Calculations on bcc W(100) with 8.1 H atoms per nm², deposited at random and annealed (mean of 2 samples, 161 Å² surface cell) with r²SCAN (remark: the bare face reconstructs in this cell) yield a mean interatomic distance of bonded W–H pairs linking added atoms and substrate of 1.90 Å.
Calculations on cleavage along the (311) plane of cubic Si in Fd-3m (cut between atomic planes 0.41 Å apart) with r²SCAN+rVV10 on r²SCAN geometries (remark: not checked against measurements) yield an ideal work of separation to form two surfaces relaxed with (1×1) periodicity of 3.82 J/m², an unrelaxed cleavage energy (total for both faces) of 4.83 J/m² and a rigid-block cohesive strength estimated at the separation of maximum traction in r2SCAN of 29.7 GPa.
Calculations on acetone adsorbed on bare TiN(100) (1.16 nm² cell, gas at 10 Pa) with transition-state theory on r²SCAN+rVV10 (remark: not checked against measurements) yield a log10 of the equilibrium fractional coverage by the intact molecule at 250 °C, ignoring reactions of -2.1.
Calculations on a Si atom (bonded to 4 N at 1.65 to 1.85 Å; 5.1 Å into the amorphous Si3N4 from the interface at the metal face (0001) of Al0.25Ga0.75N) in a stack of Si3N4 on the polar planes of Al0.25Ga0.75N with HSE06 (remark: one small model of the interface) yield a ground-state intrinsic atomic orbital (IAO) charge on the silicon atom of 1.47 e.
With ωB97M-V//ωB97X-D3(BJ), we obtain for gaseous In(NH3) (name: ammineindium) a 2S+1 (ground state) of 2.
With HSE06, we obtain for an O vacancy holding two H in amorphous In-Ga-Zn oxide (In:Ga:Zn = 1:3:6) (mean over sites) (remark: a learned potential made the glass; not checked against measurements) a reaction energy per H atom for vacancy filling by H2 gas (negative if favourable), vacancy charge 0 empty and 0 filled, E_F at the conduction band minimum of 0.06 eV and a reaction energy per H atom for vacancy filling by H2 gas (negative if favourable), vacancy charge +2 empty and 0 filled, E_F at the conduction band minimum of -0.18 eV.
With ωB97M-V//ωB97X-D3(BJ), we obtain for gaseous Ru(allyl)I(CO)⁻ (anion of: (allyl)(carbonyl)iodoruthenium) a 2S+1 (ground state) of 2.
Calculations on NiAs-type AuSn (r2SCAN structure) with r²SCAN + spin-orbit coupling yield a G/A (ballistic) across (0001) of 0.637 ×10¹⁵ S/m², a G/A (ballistic) across (10-10) of 0.681 ×10¹⁵ S/m², a G/A (ballistic) across (11-20) of 0.693 ×10¹⁵ S/m² and a G/A (ballistic) across (10-11) of 0.651 ×10¹⁵ S/m².
With transition-state theory with Eckart tunneling on PW6B95-D3(BJ)//ωB97X-D3(BJ), we obtain for the gas-phase protolysis Rh(cod)Cp + HCl → Rh(cod)Cl + CpH (cod: 1,5-cyclooctadiene) (remark: the same calculation in ωB97M-V missed its lab check on rates) a decadic logarithm of the reaction rate constant in cm³ per molecule per second at 100 °C in the high-pressure limit of -24.8, a decadic logarithm of the reaction rate constant in cm³ per molecule per second at 200 °C in the high-pressure limit of -22.4, a decadic logarithm of the reaction rate constant in cm³ per molecule per second at 300 °C in the high-pressure limit of -20.9 and a decadic logarithm of the reaction rate constant in cm³ per molecule per second at 400 °C in the high-pressure limit of -19.8.
Calculations on polar orthorhombic (Pca21) HfO2 with Mg on 3.12% of the cation sites and compensating vacancies on 1.56% of the O sites ((111) film at -3% biaxial strain, one quasi-random Hf31MgO63 cell, uniform polarization reversal with oxygen crossing the cation planes, through Pbcm) with r²SCAN+rVV10 yield a transition-state cell volume normalised by the number of cation sites of 31.57 Å³ and a calculated E_g (at the transition state) of 4.05 eV.
With HSE06, we obtain for polar orthorhombic (Pca2_1) Hf0.5Zr0.5O2, La on 6.25% of cation sites, Sc on 6.25% of cation sites, compensating O vacancies on 3.12% of O sites (stress-free, one quasi-random Hf14Zr14La2Sc2O62 cell) (remark: not checked against measurements; the polar phase is strongly distorted) a unit-cell parameter a of 5.248 Å, a cell length b of 5.085 Å and a lattice parameter c of 5.132 Å.
Calculations on Br–H bond scission in adsorbed HBr on Mo(110) with a Br precoverage of 6.2 × 10^14 cm⁻² (1.12 nm² cell) with r²SCAN+rVV10//rev-vdW-DF2 (remark: the same calculation in rev-vdW-DF2 missed its lab check on clean surfaces' barriers; the saddle is mainly another motion than the bond's breaking; the clean surface's value is doubtful) yield a TS energy shift, covered minus clean surface, gas-referenced of 0.05 eV.